Formula; Symmetry; System; Theory; Result
monoclinic InGaAl2N4; Pm; under biaxial strain of +2.25% in the (010) plane; GGA-PBEsol; "longest center-to-vertex distance in the N coordination polyhedron 2.184 Å; strain perpendicular to the (010) plane -1.376 %"
monoclinic InAl5N6; Cm; -0.5% [100] uniaxial strain; GGA-PBEsol; "longest center-to-vertex distance in the N coordination polyhedron 2.143 Å; ⟨ε_⊥⟩ 0.135 %"
orthorhombic sodium nitrite; Imm2; -; GGA-PBE; longest center-to-vertex distance in the N coordination polyhedron 1.273 Å
Ga5Al3N8; Cm; +2.4% biaxial strain in the (001) plane; GGA-PBE; "longest center-to-vertex distance in the N coordination polyhedron 2.011 Å; strain perpendicular to the (001) plane -1.116 %"
Hf3Nb5C2N6; Amm2; -1% biaxial strain in the (001) plane; r²SCAN; "longest center-to-vertex distance in the N coordination polyhedron 2.348 Å; strain perpendicular to the (001) plane 0.788 %"
monoclinic HfZrCN; P2/m; -1% [001] uniaxial strain; GGA-PBEsol; "longest center-to-vertex distance in the N coordination polyhedron 2.302 Å; ⟨ε_⊥⟩ 0.228 %"
AlB3N4; Imm2; at 6 GPa; PBE+D3(BJ); "longest center-to-vertex distance in the N coordination polyhedron 1.559 Å; relative volume change -11.71 %"
orthorhombic Al5NP4; Imm2; +1.6% [010] uniaxial strain; GGA-PBE; "longest center-to-vertex distance in the N coordination polyhedron 2.115 Å; ⟨ε_⊥⟩ -0.462 %"
AlBN2; Amm2; -; rev-vdW-DF2; longest center-to-vertex distance in the N coordination polyhedron 1.561 Å
orthorhombic VNCl; Cmmm; P = 4 GPa; GGA-PBE; "longest center-to-vertex distance in the N coordination polyhedron 1.958 Å; relative volume change -3.146 %"
V4Co4N; Imm2; -1% uniaxial strain along [010]; GGA-PBEsol; "longest center-to-vertex distance in the N coordination polyhedron 1.934 Å; ⟨ε_⊥⟩ 0.443 %"
monoclinic In2Al3NP4; Cm; under biaxial strain of +1% in the (010) plane; GGA-PBEsol; "longest center-to-vertex distance in the N coordination polyhedron 2.224 Å; strain perpendicular to the (010) plane -0.638 %"